Simulation summary

| compound | symmetry | system | functional | remark | Fermi-contact hyperfine coupling a for silicon-29 [MHz] | axial component b of the ²⁹Si hyperfine tensor (A∥ = a + 2b) [MHz] |
|---|---|---|---|---|---|---|
| sinoite (Si2N2O) | - | Va_N–Al_Si complex, charge -1, spin 1/2, about C1 symmetry, nucleus: Si with 1 O at 1.65 Å and 2 N at 1.74 to 1.76 Å, with the most spin | PBEsol on HSE06 geometries | the isotropic part lacks core polarization | -667 | -33.7 |
| α-quartz SiO2 | P3221 | F_O–B_Si complex, charge -1, spin 1/2, about C1 symmetry, nucleus: Si with 3 O at 1.65 Å, with the most spin | DD-PBE0 on HSE06 geometries | this charge is never the stable one; the isotropic part lacks core polarization | -1577 | -57.6 |